Calculated properties

* ZnO:V (P6₃mc) with [V] = 5.9×10²⁰ cm⁻³ (1.39% of Zn sites), periodically doped with neutral impurities, r2SCAN cell parameters from before doping, excluding SOC: LAK on r²SCAN geometries (remark: not checked against measurements) calculated band gap of the pristine host 1.463 eV
* MgZnO2 (Pmc21) with Ga on 3.12% of the Zn sites (6.6×10²⁰ cm⁻³), ordered alloy, periodic array of neutral dopants, at the undoped r2SCAN lattice, no spin-orbit coupling: r²SCAN (remark: not checked against measurements) calculated band gap of the pristine host 2.659 eV
* α-Ga2O3 (R-3c) doped with Mo on 6.25% of the Ga sites (2.6×10²¹ cm⁻³), periodically doped with neutral impurities, r2SCAN cell parameters from before doping, excluding SOC: HSE06 on r²SCAN geometries (remark: not checked against measurements) calculated band gap of the pristine host 4.616 eV
* ZnO (space group P6_3mc) doped with 5.9×10²⁰ cm⁻³ of Bi replacing 1.39% of the Zn atoms, periodically doped with neutral impurities, r2SCAN cell parameters from before doping, excluding SOC: r²SCAN (remark: not checked against measurements) calculated band gap of the pristine host 1.232 eV
* magnesium-doped GaAlAs2 (P-4m2) containing 3.4×10²⁰ cm⁻³ of substitutional Mg_Ga (3.12% of that sublattice), ordered alloy phase, periodic dopants in the neutral charge state, undoped r2SCAN lattice vectors, spin-orbit effects omitted: r²SCAN (remark: not checked against measurements) calculated band gap of the pristine host 1.448 eV
* ZnO (P63mc) with Mn on 6.25% of the Zn sites (2.6×10²¹ cm⁻³), periodic array of neutral dopants, at the undoped r2SCAN lattice, no spin-orbit coupling: HSE06 on r²SCAN geometries (remark: not checked against measurements) calculated band gap of the pristine host 2.514 eV, calculated E_LUMO − E_HOMO of the doped cell over the sampled k-points 1.607 eV
* GaN (hexagonal, P63mc) with 6.25% As occupancy on the N site (2.7×10²¹ cm⁻³), periodically doped with neutral impurities, r2SCAN cell parameters from before doping, excluding SOC: LAK on r²SCAN geometries (remark: not checked against measurements) calculated band gap of the pristine host 2.704 eV, calculated E_LUMO − E_HOMO of the doped cell over the sampled k-points 1.554 eV
* tantalum-doped rutile GeO2 (P42/mnm), 2.08% Ge-site substitution, 7.5×10²⁰ cm⁻³, periodically doped with neutral impurities, r2SCAN cell parameters from before doping, excluding SOC: TASK on r²SCAN geometries (remark: not checked against measurements) calculated band gap of the pristine host 3.378 eV